- HgCdSTe (Pmm2, orthorhombic), +1.6% (001) biaxial strain: r²SCAN total energy per atom referenced to zero strain 1.887 meV/atom, mean in-plane stress (negative in compression) 0.619 GPa